When an O atom (bonded to 3 Ir of the surface; one of 2 alike) of the adsorbed product of the step O2 → O* + O* (O2 dissociates at its O-O bond) on clean Ir(111) (adsorption density 0.98 nm⁻²) is calculated with r2SCAN+rVV10 (remark: the product may have lower forms), the shortest bond length O-Ir (to the surface) is 2.02 Å, the longest bond length O-Ir (to the surface) is 2.06 Å and the height above the adsorbate-free surface's top heavy atom is 1.3 Å.